Simulation summary

Formula, Space group, Case, Method, Remark, Result
In3 Sc12 Zr1, P4/mmm, "zinc replacing indium (site 2 of 2), 1 in 6", PBEsol, -, electronic density of states near the Fermi level (within about 0.4 eV) 1.364 states/eV per atom
C5 Hf1 Mo1 Zr3, R3m, "fluorine replacing carbon (site 3 of 5), 1 in 15", BEEF-vdW, -, electronic density of states near the Fermi level (within about 0.4 eV) 0.281 states/eV per atom
Li1 Ru1 Si1 Ta1 (110), F-43m, 6.4 Å film, r²SCAN, -, calculated band gap Eg 0.00 eV
Al1 B2 Bi1 O6, C2, "cadmium replacing aluminum, 1 in 4", LDA, -, calculated maximum bandgap in the neighbourhood of the Fermi energy 3.705 eV; calculated occupied-unoccupied gap 0.094 eV
Ag1 Ga1 Te3 Zn1, Cm, -, SCAN, doubtful: it includes the strain energy of another functional's geometry, ΔEf -0.32 eV atom⁻¹
Hf1 Mn2 Nb1, Fm-3m, -, SevenNet-0 (machine-learned potential), without LO-TO splitting, highest optical phonon frequency at Γ 165 cm^-1
Ni1 V1, P4/nmm, "gold replacing nickel, 1 in 16", LDA, doubtful: it includes the strain energy of another functional's geometry, substitutional energy 0.78 eV
Hf1 Se10 Zr4, C2/m, -, rVV10, -, ΔEf -1.31 eV atom⁻¹
Ag2 Au1 In1, P4/mmm, "mercury replacing indium, 1 in 8", r²SCAN, -, lattice parameter along the a axis 4.102 Å; length of lattice vector c 4.365 Å; average distance from the dopant site to its 12 nearest neighbors 2.974 Å; relative change in mean atomic volume 0.036 %
CdI2-type SiS2, -, "rhodium replacing silicon, 1 in 9", vdW-DF3-opt2, -, substitutional energy 0.29 eV
Pd1 Ta8, -, "film with its surfaces parallel to the (100) planes, about 10 Å thick, with V for the outermost Ta", PBEsol, -, work function 3.69 eV
Al1 Ga1 O2 Zr12, R-3, -, r²SCAN, -, cell volume per atom 19.7 Å3/atom
Ni1 Pt2 Si4 (10-11), R-3m, 9.7 Å film, HSE06, -, electronic density of states near the Fermi level (within about 0.2 eV) 0.307 states/eV per atom
B1 C3 Fe6 Ho2, P-6m2, -, PET-OMat-S (machine-learned potential), -, Voigt–Reuss–Hill shear modulus 136.5 GPa; aggregate Young's modulus Y (VRH) 344.2 GPa; maximum zone-centre vibrational frequency of the computational cell 694.6 cm^-1; ΔE_mix vs. P6/mmm HoFe3B2 and P6/mmm HoFe3C2 4.146 meV per atom; Hill-averaged Poisson ratio 0.261; longitudinal sound speed in the polycrystalline material 6.667 km s⁻¹
Cu1 Ni2 Sb1, Fm-3m, -, vdW-DF3-opt1, -, electronic density of states near the Fermi level (within about 0.4 eV) 0.525 states/eV per atom
Al3 Pd2 Pt1 Zr3, P31m, "copper replacing palladium, 1 in 6", r²SCAN, -, substitutional energy 0.91 eV
alpha-TiAu, -, "rhenium replacing titanium, 1 in 16", AM05, doubtful: it includes the strain energy of another functional's geometry, substitutional energy 1.58 eV
Al4 Mo2 Sc1, I4/mmm, -, vdW-DF3-opt2, -, electronic density of states near the Fermi level (within about 0.4 eV) 0.496 states/eV per atom
Cs2 Hg1 K2 Sb2 (11-20), R-3m, 6.1 Å film, HISS, -, calculated Eg (direct) 1.266 eV
S1 Se1 Sn1, C2/c, -, HSE06+D3, -, average spacing between adjacent layers 6.258 Å
V2AlC MAX phase, P6_3/mmc, "copper replacing vanadium, 1 in 16", PBEsol, -, electronic density of states near the Fermi level (within about 0.4 eV) 0.551 states/eV per atom
Cu4 Pd1, C2/m, -, vdW-DF3-opt1, -, electronic density of states near the Fermi level (within about 0.4 eV) 0.325 states/eV per atom
VB, Pnma, -, PBEsol, -, bulk modulus 289 GPa
Al1 In1 Se2, Cc, "sulfur replacing selenium (site 2 of 2), 1 in 16", DD-PBE0, -, calculated maximum bandgap in the neighbourhood of the Fermi energy 1.154 eV; calculated occupied-unoccupied gap 1.154 eV
Mg2Zn2STe3, Pm, "P substituting for S, 1 in 4", r2SCAN+SOC, -, substitutional energy 2.41 eV
Al8 As3 P2 Sb3, Cm, "tellurium replacing antimony (site 1 of 3), 1 in 12", rev-vdW-DF2, -, calculated maximum bandgap in the neighbourhood of the Fermi energy 0.965 eV; calculated occupied-unoccupied gap 0.000 eV
GeSi8C, R3m, -, LDA, -, electronic density of states near the Fermi level (within about 0.4 eV) 0.084 states/eV per atom
Ba1 Si2, P4_332, "beryllium replacing silicon, 6.25% Be", MS0, "doubtful: the moment doesn't fit the electron count, so bands are partly filled on this k-mesh", net magnetic moment of the simulation cell (spin only) 0.889 μB; highest spin magnetic moment among all atomic sites 0.101 μB
Ni9 W4, R-3m, "neutral tungsten-site vacancy (16-fold site), 52-atom cell", HSE06, -, electronic density of states near the Fermi level (within about 0.4 eV) 0.724 states/eV per atom
US2Cl2, R-3m, -, MS2, doubtful, mh* (harmonic average over directions) 4.231 m₀
Ce1 Sb1 Te1 (101), P4/nmm, 7.8 Å film, PBEsol, -, average nearest-neighbor distance 3.038 Å; slab thickness d between the centres of the outermost atoms 6.933 Å; shortest interatomic distance 2.909 Å
Br1 Li10 N3, P-6m2, "neutral xenon interstitial defect, 28-atom cell", HSE06, -, calculated maximum bandgap in the neighbourhood of the Fermi energy 2.361 eV; calculated occupied-unoccupied gap 2.361 eV